We ran r2SCAN+rVV10 on BiNaSe2 (R-3m) and found that its formation energy is -0.86 eV per atom.
We ran r2SCAN+rVV10 on K2PtCl6-type HfRb2Cl6 and found that its formation energy is -2.36 eV per atom.
When Ba2SbI (R-3m) is calculated with r2SCAN+rVV10, the formation energy is -1.67 eV per atom.
We ran r²SCAN on ZnAg2I4 (I-42m) and found that its formation energy is -0.48 eV per atom.
When chalcopyrite GaAgS2 (I-42d) is calculated with r2SCAN+rVV10, the formation energy is -0.62 eV per atom. In experiments on it, the formation enthalpy is -302.8 kJ/mol (298 K, EMF).
We ran r2SCAN+rVV10 on In2AgS3I (Cm) and found that its formation energy is -0.59 eV per atom.
When TlYTe2 (R-3m) is calculated with r2SCAN+rVV10, the formation energy is -1.24 eV per atom.